Computed values

As1 Sb1 Sn1 Zn1 (R3m), [1-100] axis strained uniaxially by -2% by PET-OMAD-S (machine-learned potential) => volume 27.5 A^3/atom